P63/mmc Ru(0001) on P63/mcm Hf5Si3(0001) was studied in r2SCAN+rVV10, where its work of separation (WoS) equals 4.42 J/m2, its shortest film–substrate distance equals 2.38 Å and its contact potential across the interface equals 1.02 eV.
Within r2SCAN+rVV10, cubic Cs (100) grown on tetragonal PrOI (001) (remark: this method failed a lab check: work of separation) is found to have a work of separation (WoS) of 0.17 J/m2.